Crystal & Symmetry & Case & Functional & Volume per atom [Å^3/atom] \\
\hline
HfTiSiGe & P2_1/m & (001) in-plane biaxial strain of +2.4% & PBEsol & 16.6 \\